Calculated properties

- zinc-blende boron arsenide, Si_As-Hᵢ complex, charge 0, Cs symmetry, local vibrational mode: the 2nd highest of 9: RPBE at r2SCAN's lattice harmonic wavenumber (64-site cell, one k-point) 1149 cm-1
- c-boron nitride, Mg_B-Hᵢ complex, charge -1, spin 1/2, about C3v symmetry, nucleus: N with 3 B at 1.50 to 1.51 Å and 1 Mg at 1.85 Å, 2.0 Å from the atom with the most spin, mean of 3 alike: DD-PBE0 on HSE06 geometries (remark: this charge is never the stable one) isotropic ¹⁴N hyperfine coupling a 14.9 MHz, axial ¹⁴N hyperfine coupling b (A∥ = a + 2b) 3.00 MHz, quadrupole coupling eQVzz/h of ¹⁴N -3.35 MHz, net spin on the atom (in its Voronoi cell) 0.048 electrons
- monoclinic HfO2 (space group P21/c), Mg on Hf's site next to Ta on Hf's site, charge 0, spin 1/2, about C1 symmetry, nucleus: Hf with 7 O at 2.04 to 2.23 Å, 2.23 Å from the atom with the most spin: hybrid DFT (HSE06) (remark: this charge is never the stable one) net spin on the atom (in its Voronoi cell) -0.011 electrons, net p spin on the atom (in its PAW sphere) -0.001 electrons, net d spin on the atom (in its PAW sphere) -0.011 electrons
- fluorinated β-Ga2O3(010), with 2.9 terminal F and 8.7 bridging F per nm², etch step *GaF2 + *O + HF(g) + H2O(g) → *GaF2-F + *O-H + H2O(g) (HF splitting its H-F bond over GaF2 and O, with H2O as the proton's relay), at a site with one Ga that starts bonded to F at 1.75, F at 1.99, O at 1.87, O at 1.87 and O at 2.05 Å, 1.37 nm² cell: transition-state theory on HSE06-D3(BJ)//r2SCAN+rVV10 (remark: not checked against measurements; a barrierless path may exist; a higher saddle may lie on the way; the products lie above the transition state; the surface is metastable, as it has a lower form) log10 of the rate constant of crossing the barrier in s⁻¹ (from the adsorbed state, 25 °C) -9.6, log10 of the rate constant of crossing the barrier in s⁻¹ (from the adsorbed state, 250 °C) 0.1, log10 of the rate constant of crossing the barrier in s⁻¹ (from the adsorbed state, 600 °C) 5.3
- aqueous Si-N bond scission in Si(NH₂)₂F-N(SiH₃)₂ (a cluster representing silicon nitride) by H₃PO₄ in the presence of H₃O⁺, 3 further explicit waters, etchant at 1 mol/L, its parts already together, associative path: ωB97M-V/SMD//B3LYP-D4 (remark: this method missed its lab check; no saddle was found, so a constrained structure stands in for it) Gibbs energy of the first transition state relative to the separated reactants (Si-O forms, 25 °C) -1.5 kJ/mol, Gibbs energy of the third transition state relative to the separated reactants (Si-O forms, 25 °C) -56.0 kJ/mol
- Au (gold) (space group Fm3̄m), Cl hopping between interstitial positions, under 1 bar of Cl2, as if the solution stayed dilute and no compound formed: r2SCAN + harmonic transition-state theory (remark: not checked against measurements; the small cell strains the interstitial, raising its energy; the small cell strains the saddle, raising its energy; the barrier differs much at the rougher settings that chose the path) log10 of the permeability in atoms/(m s) (100 °C) -26.9, log10 of the permeability in atoms/(m s) (400 °C) -6.6, log10 of the permeability in atoms/(m s) (800 °C) 2.8
- (101) face of alpha-cristobalite SiO₂ carrying 4.9 hydroxyls per square nanometre as single silanols, F atom (in F4HO2W; bonded to W; accepting 2 H bonds from O; one of 4 alike) of the adsorbed product of the step O-WF5* + H2O2 → O-WF4(OOH)* + HF (earlier: WF6 binds at O-H and loses F as HF), coverage 0.61 per nm²: PBEsol ΔSCF on r2SCAN+rVV10 geometries (remark: not checked against measurements; the product may have lower forms) core-level F 1s binding-energy shift (relative to F bonded to W in gaseous WF6) -2.03 eV
- gas-phase dissociative ionization e⁻ + PdCpF → PdF + Cp⁺ + 2 e⁻: CCSD(T)//ωB97X-D3(BJ) (remark: not checked against measurements; a ground state's spin is unsure) thermochemical threshold energy at 0 K 10.85 eV
- amorphous indium gallium zinc oxide with an atomic ratio of In:Ga:Zn = 1:4:1, Ga atom (bonded to 4 O at 1.82 to 1.90 Å), defect-free, quenched sample 5: DFT (r2SCAN) (remark: such values missed their lab check; a learned potential made the glass) quadrupole coupling C_Q of ⁷¹Ga -14.8 MHz, field-gradient asymmetry η 0.61
- reaction Rh(MeCp)* + O* → Rh* + cyclo[C(CH3)(O)CHCHCHCH]* on Rh(211): harmonic transition-state theory on r2SCAN+rVV10//rev-vdW-DF2 (remark: the same calculation in rev-vdW-DF2 missed its lab check on barriers; an adsorbate's ring lies on the surface, and has nearly left its metal; the saddle is only one stage's, and another may be higher; a much lower path may exist; DFT didn't follow the whole path; the slab's lower magnetic state isn't used) log10 of the forward rate constant in s⁻¹ (200 °C, per site at unit coverages) -10.9, log10 of the forward rate constant in s⁻¹ (300 °C, per site at unit coverages) -6.7, log10 of the forward rate constant in s⁻¹ (400 °C, per site at unit coverages) -3.8
- Zn2SnO4 (P4122) with Cl on 1.56% of the O sites (7.7×10²⁰ cm⁻³), periodic array of neutral dopants, site beside 3 Zn and 1 Sn, at the undoped r2SCAN lattice, no spin-orbit coupling: DFT (r2SCAN) (remark: not checked against measurements) dopant scattering potential for electrons (rms matrix element times cell volume, between states 0.63 Å⁻¹ apart and 1.11 eV from the band edge) 23 eV Å³
- clean GaP(001)-2×4 with mixed dimers, reaction Zn(C2H5)2(g) → ZnC2H5* + C2H5* (dissociative adsorption; ZnC2H5 goes to the P atom and C2H5 to the Ga atom) at the two atoms of one dimer (bare Ga and bare P), 2.36 nm² cell: rev-vdW-DF2//r2SCAN+rVV10 (remark: not checked against measurements) adsorption energy before reaction (negative if bound) -0.61 eV, reaction energy (from the separated reactants to the product) -1.42 eV
- amorphous Ga-Zn oxide (Ga:Zn = 5:1), O atom (neighbours Ga at 1.82 Å (which has 3 O), Ga at 1.91 Å (5 O), Zn at 1.97 Å (5 O); 2.67 Å from the defect) at an O vacancy with one H 2.5 Å away (charge 0; as H on metal; the missing O was bonded to 2 Ga and 1 Zn; the metals nearest to the vacant site are Ga at 1.7 Å, Ga at 1.8 Å, Zn at 2.4 Å, Ga at 2.9 Å and Ga at 3.1 Å): HSE06 on r2SCAN geometries (remark: not checked against measurements; a learned potential made the glass; this form is never the stable one in HSE06) isotropic ¹⁷O hyperfine coupling -25.9 MHz, principal ¹⁷O hyperfine value (smallest in size) -13.4 MHz, principal ¹⁷O hyperfine value (middle in size) -14.2 MHz, principal ¹⁷O hyperfine value (largest in size) -50.0 MHz
- cubic Sc2O3 (space group Ia-3), W on Sc's site, on the 8a site with 6 O neighbours at a mean 2.12 Å: r2SCAN with HSE06 band edges (remark: a charge may not be stable) lowest stable charge -2 e
- extra H atom at an interstitial site near the amorphous La₂O₃/amorphous HfO₂ interface, 5.2 Å into the amorphous HfO2 from interface 1, bonded to 1 O at charge +1, bonded to 3 Hf at charge -1: hybrid DFT (HSE06) (remark: one site in one model; this method missed its lab check; includes rebonding) mass-weighted displacement ΔQ between the charge states (+1/-1) 20.1 amu^½ Å
- [AsO(C₂O₄)(OH)]²⁻ dianion in the aqueous phase, distorted seesaw, singlet, ligand bound by 2 carboxyl O; ligand, in any protonation state: oxalate: B3LYP-D4/C-PCM with no outer waters shortest bond length from As to the ligand's carboxyl O 2.060 Å, longest bond length from As to the ligand's carboxyl O 2.685 Å, bond length from As to oxo 1.682 Å, bond length from As to hydroxide 1.867 Å